## lone Al adatom on an Mn-doped Al(111) surface (1/4 of top-layer sites substituted)
transition-state theory on RPBE with PBEsol's prefactor results
remark: not checked against measurements; the adatom is metastable, as it's lower once it enters or rearranges the surface; the adatom is partly embedded, or the surface buckles under it; the added element's arrangement is assumed; the prefactor is assumed, and may be tenfold off
exchange rate per path with a surface atom at 25 °C: 1.6e+06 s⁻¹
exchange rate per path with a surface atom at 100 °C: 3.7e+07 s⁻¹
exchange rate per path with a surface atom at 250 °C: 1.4e+09 s⁻¹
exchange rate per path with a surface atom at 400 °C: 1e+10 s⁻¹

## isolated titanium adatom on the (111) surface of gold subjected to 3% tensile biaxial strain
transition-state theory on PBEsol with r2SCAN+rVV10's prefactor results
remark: not checked against measurements; the adatom is metastable, as it's lower once it enters or rearranges the surface; functionals disagree on its spin; the prefactor is assumed, and may be tenfold off; only a scale, as the barrier is under 3 kT
exchange rate per path with a surface atom at 25 °C: 2.1e+11 s⁻¹
exchange rate per path with a surface atom at 100 °C: 3.8e+11 s⁻¹
exchange rate per path with a surface atom at 250 °C: 7.4e+11 s⁻¹
exchange rate per path with a surface atom at 400 °C: 1.1e+12 s⁻¹

## single Co adatom on Ta(110) with Ga in a quarter of its top layer
transition-state theory on PBEsol with r2SCAN+rVV10's prefactor results
remark: not checked against measurements; the added element's arrangement is assumed; the prefactor is assumed, and may be tenfold off
exchange rate per path with a surface atom at 25 °C: 2600 s⁻¹
exchange rate per path with a surface atom at 100 °C: 200000 s⁻¹
exchange rate per path with a surface atom at 250 °C: 2.9e+07 s⁻¹
exchange rate per path with a surface atom at 400 °C: 4.6e+08 s⁻¹

## single Mn adatom on Cu(110) with both in-plane lattice constants reduced by 1.5%
transition-state theory on RPBE with r2SCAN+rVV10's prefactor results
remark: not checked against measurements; the prefactor is assumed, and may be tenfold off; only a scale, as the barrier is under 3 kT
exchange rate per path with a surface atom at 400 °C: 1.4e+11 s⁻¹

## single W adatom on Ru(0001) with Ag in a quarter of its top layer
transition-state theory on PBEsol results
remark: not checked against measurements; the added element's arrangement is assumed; the prefactor is assumed, and may be tenfold off
exchange rate per path with a surface atom at 25 °C: 2.2e-29 s⁻¹
exchange rate per path with a surface atom at 100 °C: 4e-21 s⁻¹
exchange rate per path with a surface atom at 250 °C: 1e-11 s⁻¹
exchange rate per path with a surface atom at 400 °C: 1.7e-06 s⁻¹

## single Co adatom on Mo(110) with Ge in a quarter of its top layer
transition-state theory on r2SCAN+rVV10 results
remark: not checked against measurements; the added element's arrangement is assumed; the prefactor is assumed, and may be tenfold off
exchange rate per path with a surface atom at 25 °C: 22000 s⁻¹
exchange rate per path with a surface atom at 100 °C: 940000 s⁻¹
exchange rate per path with a surface atom at 250 °C: 6.7e+07 s⁻¹
exchange rate per path with a surface atom at 400 °C: 7.2e+08 s⁻¹

## silicon adatom on rhodium (100)
transition-state theory on r2SCAN+rVV10 results
remark: this method missed its lab check on barriers; the program warned about an electronic state; the prefactor is assumed, and may be tenfold off
exchange rate per path with a surface atom at 25 °C: 0.00022 s⁻¹
exchange rate per path with a surface atom at 100 °C: 0.47 s⁻¹
exchange rate per path with a surface atom at 250 °C: 3000 s⁻¹
exchange rate per path with a surface atom at 400 °C: 380000 s⁻¹

## a single Nb adatom on Pt(100)
transition-state theory on r2SCAN+rVV10 results
remark: this method missed its lab check on barriers; the adatom is metastable, as it's lower once it enters or rearranges the surface; the prefactor is assumed, and may be tenfold off
exchange rate per path with a surface atom at 25 °C: 6.2e+07 s⁻¹
exchange rate per path with a surface atom at 100 °C: 5.5e+08 s⁻¹
exchange rate per path with a surface atom at 250 °C: 6.7e+09 s⁻¹
exchange rate per path with a surface atom at 400 °C: 2.7e+10 s⁻¹

## silver adatom on iridium (110)
transition-state theory on r2SCAN+rVV10 with PBEsol's prefactor results
remark: this method missed its lab check on barriers; the program warned about an electronic state; the slab's magnetism may be an artefact; the prefactor is assumed, and may be tenfold off
exchange rate per path with a surface atom at 25 °C: 3.6e-11 s⁻¹
exchange rate per path with a surface atom at 100 °C: 1.4e-06 s⁻¹
exchange rate per path with a surface atom at 250 °C: 0.22 s⁻¹
exchange rate per path with a surface atom at 400 °C: 170 s⁻¹

## manganese adatom on tungsten (211)
transition-state theory on PBEsol results
remark: the same calculation in r2SCAN+rVV10 missed its lab check on barriers; the search for paths was incomplete; a saddle lies slightly off the traced path; the prefactor is assumed, and may be tenfold off
exchange rate per path with a surface atom at 25 °C: 1.5e-20 s⁻¹
exchange rate per path with a surface atom at 100 °C: 4.9e-14 s⁻¹
exchange rate per path with a surface atom at 250 °C: 1.3e-06 s⁻¹
exchange rate per path with a surface atom at 400 °C: 0.016 s⁻¹

## zinc adatom on palladium (100)
transition-state theory on PBEsol results
remark: the same calculation in r2SCAN+rVV10 missed its lab check on barriers; the prefactor is assumed, and may be tenfold off
exchange rate per path with a surface atom at 25 °C: 0.00012 s⁻¹
exchange rate per path with a surface atom at 100 °C: 0.26 s⁻¹
exchange rate per path with a surface atom at 250 °C: 1600 s⁻¹
exchange rate per path with a surface atom at 400 °C: 210000 s⁻¹

## isolated molybdenum adatom on the (0001) surface of titanium subjected to 3% tensile biaxial strain
transition-state theory on r2SCAN+rVV10 with PBEsol's prefactor results
remark: not checked against measurements; the search for paths was incomplete; functionals disagree on its spin; the prefactor is assumed, and may be tenfold off
exchange rate per path with a surface atom at 25 °C: 17000 s⁻¹
exchange rate per path with a surface atom at 100 °C: 680000 s⁻¹
exchange rate per path with a surface atom at 250 °C: 4.7e+07 s⁻¹
exchange rate per path with a surface atom at 400 °C: 4.9e+08 s⁻¹